First-principles data

Q: What does r2SCAN give for NbO6RuSr2 (I4/m)?
A: The nearest neighbours (Nb–O) is 1.98 Å, the nearest neighbours (Ru–O) is 2.01 Å and the nearest neighbours (Sr–O) is 2.64 Å.

Q: What does HSE06 give for K2PtS2 (Immm)?
A: The calculated band gap is 2.38 eV.

Q: What does r2SCAN+U give for Ba2O6TiV (I4/mmm)?
A: The largest spin moment within a sphere is 0.78 μB.

Q: What does r2SCAN+rVV10 give for I4In2KRb (P2/m)?
A: The nearest neighbours (In–I) is 3.46 Å, the nearest neighbours (K–I) is 3.53 Å and the nearest neighbours (Rb–I) is 3.59 Å.

Task: estimate the r2SCAN result for AlIr5Ta4 (Pmmm).
Answer: elastic constant (C44) 129 GPa, elastic constant (C55) 61.6 GPa and elastic constant (C66) 130 GPa

Task: estimate the r2SCAN result for Dy4S12Si3 (P21/c).
Answer: nearest neighbours (Si–S) 2.07 Å and nearest neighbours (Dy–S) 2.69 Å

Task: estimate the r2SCAN+rVV10 result for Ag3Se2TaTe2 (Cmm2).
Answer: field gradient Vzz (Ta) 4.95 ×10²¹ V/m², field gradient's asymmetry (Ta) 0.64, quadrupole coupling size (Ta) 379 MHz, highest NQR line (Ta) 77.7 MHz, field gradient Vzz (Te) -2.19 ×10²¹ V/m² and field gradient's asymmetry (Te) 0.35

Q: What does r2SCAN give for Au2Dy5Sb (I4/mcm)?
A: The unscreened plasma energy of free electrons is 2.30 eV, the least unscreened plasma energy over polarisations is 2.12 eV, the lowest plasmon is 13.52 eV, the plasmonic quality −ε1/ε2 at 633 nm is 0.26, the sunlight absorbed by an opaque piece is 46 % and the daylight through a 10 nm film is 38 %.

Task: estimate the r2SCAN result for Ni2Rh7 (P-31m).
Answer: resistivity times mean free path along worst axis 11.5 ×10⁻¹⁶ Ω m²

Task: estimate the r2SCAN result for Cu5Si3Sr2 (Ibam).
Answer: plasma frequency 3.37 eV, rms Fermi velocity 4.51 ×10⁵ m/s, resistivity times mean free path 21.1 ×10⁻¹⁶ Ω m², lowest plasma frequency 3.15 eV, highest plasma frequency 3.74 eV and resistivity times mean free path along best axis 17.0 ×10⁻¹⁶ Ω m²

Q: What does HSE06 give for ordered YSb0.5As0.5 (R-3m)?
A: The calculated band gap with spin-orbit coupling is 0.00 eV.

Q: What does r2SCAN give for Ba3O9ScTi2 (P-3m1)?
A: The calculated whole band gap of the insulating spin is 3.15 eV.

Task: estimate the r2SCAN result for GdAl (Cmcm).
Answer: elastic constant (C11) 130 GPa, elastic constant (C12) 32.5 GPa, elastic constant (C13) 23.0 GPa, elastic constant (C22) 139 GPa, elastic constant (C23) 37.5 GPa and elastic constant (C33) 121 GPa

Task: estimate the r2SCAN+rVV10 result for RaPb4Se5 (Immm).
Answer: mean electron mass 0.40 m_e

Q: What does r2SCAN give for AlGa2Zn6 (C2/m)?
A: The nearest neighbours (Zn–Zn) is 2.50 Å, the nearest neighbours (Zn–Al) is 2.62 Å and the nearest neighbours (Zn–Ga) is 2.69 Å.

Q: What does r2SCAN+rVV10 give for C14H14Br2NbO4 (C2/c)?
A: The electron density of states mass is 9.0 m_e, the effective density of conduction states at 300 K is 6.8e+20 per cm³, the distance to the next conduction band of its spin is 1.06 eV, the hole density of states mass is 15 m_e, the effective density of valence states at 300 K is 1.5e+21 per cm³ and the distance to the next valence band of its spin is 1.27 eV.